[HSE06 ΔSCF on r2SCAN+rVV10 geometries] amorphous SiO2 bearing 4.1 fluorine atoms per square nanometer, C atom (in C2H6Al; bonded to 3 H and Al; one of 2 alike) of reacted AlMe3 (split into C2H6Al (on F and O) and CH3 (on Si)), surface coverage 0.69 nm⁻² (remark: its lab check passed, but had no case like this; one small patch, and a learned potential made the glass; the surface is metastable, as it has a lower form; other products may be lower): core-level C 1s binding energy (from the vacuum level of the adsorbate-free surface, calibrated to one measured line) = 289.60 eV
[RPBE ΔSCF on r2SCAN+rVV10 geometries] clean Mo(110) surface, C atom (in C2H5Zn; bonded to 3 H and C) of the adsorbed product of the step ZnEt2 → ZnEt* + Et*, surface coverage 0.89 nm⁻² (remark: its lab check passed, but had no case like this; the product may have lower forms; a charge-transfer final state, so the main line may lie higher): core-level C 1s binding energy (from the Fermi level, calibrated to one measured line) = 284.40 eV
[HSE06 ΔSCF on r2SCAN+rVV10 geometries] bare, unpassivated (0001) surface of the α polymorph of Al2O3, C atom (bonded to H and 2 C; C-C 1.39 to 1.40 Å) of intact adsorbed ZrCp(NMe2)3, surface coverage 0.73 nm⁻² (remark: its lab check passed, but had no case like this; partly dissociated, with a bond stretched by over 18%; at best metastable, as a reacted form is lower): core-level C 1s binding energy (from the vacuum level of the adsorbate-free surface, calibrated to one measured line) = 289.25 eV
[HSE06 ΔSCF on r2SCAN+rVV10 geometries] gaseous tetramethoxysilane (Si(OMe)4), C atom (bonded to 3 H and O; one of 4 alike), molecule in vacuo: core-level C 1s binding energy (from the vacuum level, calibrated to one measured line) = 292.26 eV, core-level C 1s binding-energy shift (relative to C bonded to 4 H in gaseous CH4) = 1.42 eV